First-principles data

Crystal; System; Method; Remark; Result
a-Si3N4 surface bearing 4.3 NH2 groups and 4.3 NH groups per nm²; reaction N-H* + Mo(cht)(CO)3 → N-Mo(CO)3(cht·H)* (Mo(cht)(CO)3 = tricarbonyl(cycloheptatriene)molybdenum), 1.16 nm² cell; optB88-vdW//r²SCAN+rVV10; "r2SCAN+rVV10 missed its lab check on barriers; a higher saddle may lie on the way; a lower path may exist; its edge-sharing tetrahedra may be unusually reactive; one patch of a glass that a learned potential made; the slab has a lower form"; "energy barrier with respect to the adsorbed state 1.67 eV; ETS relative to the separated reactants 0.67 eV"
Si-I; nearest-neighbor Ge_Si–C_i pair, charge -1, Cs symmetry, local vibrational mode: the 2nd highest of 2; PBEsol at r²SCAN's lattice; -; vibrational wavenumber in the harmonic approximation using a cell with 64 sites and a single k point 823 cm-1
SiH3SiH2 adsorbed on Si-terminated CoSi2(111) with 16.1 × 10¹⁴ atoms/cm² of predeposited Si; 1.12 nm² cell; RPBE//rev-vdW-DF2; "the same calculation in rev-vdW-DF2 missed its lab check on clean surfaces; a bond is so stretched that an adsorbate may be little more than its pieces"; adsorption energy relative to that on the clean surface (positive = destabilized) 0.32 eV
pristine Mo(110); "reaction MoCl5 → MoCl4* + Cl* at a full inhibitor layer of butylamine (bound by BuNH2 → C4H10N* + ½ H2; 5.9 per nm²), less one molecule per cell,, 1.54 nm² cell, gas at 10 Pa"; transition-state theory on rev-vdW-DF2//r²SCAN+rVV10; "not checked against measurements; from a constrained structure, not a true saddle; the adsorbed precursor is ionized, so this holds only at about one per cell; the rate leaves out the wait in a deeper state, so may be far too fast; the top may be a constrained point on the way into the layer; with estimated vibrations"; log10 of the surface reaction rate constant relative to the adsorbed state, k in s⁻¹, T = 400 °C 6.0
reaction 3 IrCp(CO)2(g) + 5/2 SiH2Cl2(g) → Ir3Si(s) + 3 CpH(g) + 3/2 SiCl2(g) + 6 CO(g) + 2 HCl(g); -; ωB97M-V with measured sublimation enthalpies and rev-vdW-DF2's formation energy of the solid; this method missed its lab check; enthalpy of reaction at 298 K 4.32 eV
gaseous Mo(iBu)Cl5; -; PBE0-D3(BJ); -; "electric dipole moment 4.96 D; E_HOMO -7.66 eV; computed HOMO–LUMO gap 2.77 eV; zero-point correction 337.6 kJ mol⁻¹; molar entropy under standard conditions of pressure, 298 K 505 J/(mol K); harmonic ν̃ of the most intense IR band 396 cm-1"
polar orthorhombic (Pca21) HfO2 with Te on 12.5% of the cation sites; stress-free, one quasi-random Hf28Te4O64 cell; r²SCAN+rVV10; -; "effective coordination number around Te 4.7; average bond length lav of Te 2.070 Å; effective coordination number around Hf 6.8; average bond length lav of Hf 2.135 Å; effective coordination number around O 3.3; average bond length lav of O 2.128 Å"
a-SiO2 with an OH site density of 4.1 sites/nm²; reaction O-H* + WF6 → O-WF5* + HF, 1.45 nm² cell; rev-vdW-DF2//r²SCAN+rVV10; "not checked against measurements; one patch of a glass that a learned potential made; the slab has a lower form"; "final-state energy with products adsorbed, relative to reactants at infinite separation 0.17 eV; ΔE_rxn (separated reactants → separated products) 0.19 eV; energy required to desorb the gaseous product 0.02 eV"